1. MnP-type MoAs (001) surface, slab thickness = 9.7 Å: PBE density of states within about 0.2 eV of the Fermi level 0.768 states/eV per atom
2. LaFe₂AsN (space group Cmcm): BLYP density of states within about 0.2 eV of the Fermi level 0.605 states/eV per atom
3. Hf₂TiC₃ (10-10) surface (space group P-3m1), slab thickness = 11.2 Å: PBE density of states within about 0.2 eV of the Fermi level 0.462 states/eV per atom
4. TiMoN₂ (11-20) surface (space group P-6m2), slab thickness = 4.3 Å: r²SCAN+rVV10 density of states within about 0.2 eV of the Fermi level 0.652 states/eV per atom
5. WGeSi (100) surface (space group Cmmm), slab thickness = 4.7 Å: PBE density of states within about 0.2 eV of the Fermi level 0.789 states/eV per atom
6. PtAu, film, in (110) orientation,, thickness ≈ 12 Å, indexed as {100} in the underlying cubic cell: PBE density of states within about 0.2 eV of the Fermi level 0.922 states/eV per atom
7. Nb, film, in (110) orientation,, ≈9 Å thick, Nb → Au substitution at the outermost Nb sites: WC density of states within about 0.2 eV of the Fermi level 0.884 states/eV per atom
8. BVCGe (space group R3m), two-dimensional (2D) nanosheet, number of layers: 3: LDA density of states within about 0.2 eV of the Fermi level 0.523 states/eV per atom